First-principles data

Ti2IrZn (No. 225) (NM calculation) was studied in DFT-r2SCAN, where its enthalpy of formation equals -0.56 eV/atom.

Within r²SCAN+rVV10, a (110)-oriented Ba2Rh2In surface (No. 15) is found to have a WF of 2.13 eV.

CoAl2 (Fd-3m) was studied in DFT-r2SCAN, where its magnetic moment equals 0.00 μB/atom.

Within r²SCAN+rVV10, a (213)-oriented In5Bi3 surface (No. 140) is found to have a surface energy per unit area of 0.49 J m-2.

Within the study of adsorption in HSE06+D4 (starting from r²SCAN's structures), a (210)-oriented pyrite-type ZnSe2 surface (No. 205) is found to have an energy of adsorption of CO from the D4-corrected HSE06 hybrid functional of -0.48 eV.

NaSmO2 (No. 141) was studied in DFT-r2SCAN, where its lowest antisite pair formation energy equals 1.54 eV.

Within r²SCAN+rVV10, Ca4Zr3TiO12 (No. 107) is found to have a magnetic moment of 0.00 μB/atom.

A V(Mn)^{×} center in double perovskite Nd2NiMnO6 (under manganese-rich conditions) was studied in r²SCAN+U, where its E_f equals 8.60 eV.

ErCo2Si2 (No. 139) was studied in DFT-r2SCAN (remark: 4f moments left out), where its magnetic moment equals 0.00 μB/atom.

Within r²SCAN+rVV10, PbBi4S7 (Cm) is found to have an enthalpy of formation of -0.48 eV/atom.

Within DFT-r2SCAN, a (010)-oriented low-temperature orthorhombic La2CuO4 surface (remark: on (010), next to La and O) is found to have an Ea(H2* dissociation, r2SCAN) of 0.12 eV, an ETS for H2 dissociation in r2SCAN of -0.05 eV and a final-state energy for H2 dissociation onto adjacent sites (r2SCAN) of -0.33 eV.

Within a search for surface states (r²SCAN), GaTa3O9 (No. 51) (remark: the crystal distorts in a learned potential) is found to have a calculated surface electronic gap from a semilocal exchange-correlation functional of 3.07 eV.

beta-LiRhO2 was studied in r²SCAN+rVV10, where its modulus of elasticity in shear equals 54 GPa and its Young's modulus E equals 144 GPa.

Within DFT-r2SCAN, AgPtO2 (No. 10) is found to have a lowest antisite pair formation energy of 1.74 eV.

GdAl4 (Imma) was studied in DFT-r2SCAN, where its rms Fermi velocity equals 5.79 10⁵ m/s, its plasma frequency ωp along a equals 4.45 eV, its b-axis plasma frequency equals 2.43 eV and its c-axis plasma frequency equals 2.74 eV.

Ba3InO (No. 221) was studied in DFT-r2SCAN, where its enthalpy of formation equals -1.40 eV/atom.